Calculated properties

SbNbC2, freestanding sheet, -1.2% uniaxial strain in its plane, at right angles to a shortest lattice vector by PBE+SOC => electron effective mass m* 0.25 m_0
rhombohedral ZrGeSi4N8 in R3m, no. 160 by DFT (PBE) => electron effective mass m* 0.33 m_0
trigonal Sc2Ge2Te5 in P-3m1, no. 164, at 6 GPa by rev-vdW-DF2 (remark: doubtful: the gap is so narrow that the bands may be inverted) => electron effective mass m* 0.43 m_0
Ba2CaWO6 in I4/m, -4.5% biaxial strain in the (110) plane by DFT (PBEsol) => electron effective mass m* 0.79 m_0
rhombohedral lanthanum indium scandium oxide (LaInSc2O6) in R3, no. 146 by PW91 => electron effective mass m* 0.59 m_0
pyrargyrite Ag3SbS3 in R3c, no. 161 by DFT (PBEsol) => electron effective mass m* 0.41 m_0
monoclinic ZnWO4 by DFT (PBE) => electron effective mass m* 1.34 m_0
tin oxide (SnO), freestanding sheet by DFT (PBEsol) => electron effective mass m* 0.92 m_0
trigonal ordered Hf0.5Zr0.5S0.75Se1.25 in P3m1, no. 156, +3% biaxial strain in the (0001) plane by DFT (LDA) (remark: doubtful: the gap is so narrow that the bands may be inverted) => electron effective mass m* 0.54 m_0
cubic BAs in F-43m, +1.12% shear strain between [110] and [001] by DFT (LDA) (remark: doubtful) => electron effective mass m* 0.29 m_0
SiS2-type BeCl2, +1.5% uniaxial strain along [001] by rev-vdW-DF2 => electron effective mass m* 0.51 m_0
monoclinic ordered In0.25Ga0.375Al0.375N in Pm, no. 6, -3% biaxial strain in the (001) plane, other dimensions held by DFT (r2SCAN) => electron effective mass m* 0.24 m_0
trigonal LiNbO3, +1.5% biaxial strain in the (0001) plane, other dimensions held by RPBE (remark: doubtful) => electron effective mass m* 1.24 m_0
monoclinic Bi3SbSeTe5 in Pm, no. 6, -1.6% uniaxial strain along [100] by PBE+D3(BJ) (remark: doubtful: the gap is so narrow that the bands may be inverted) => electron effective mass m* 0.13 m_0
monoclinic ordered MoS0.25Se1.25Te0.5 in Pm, no. 6, -2.25% uniaxial strain along [010], other dimensions held by DFT (LDA) => electron effective mass m* 0.52 m_0
orthorhombic AlB7N8 in Fmm2, no. 42, at 2 GPa by PBE+D3(BJ) => electron effective mass m* 0.81 m_0